First-principles data

tetragonal TaO2F [P42/mmc, no. 131], ε_biax = -0.8% in the (100) plane / LDA / volume: 14.3 Å³ per atom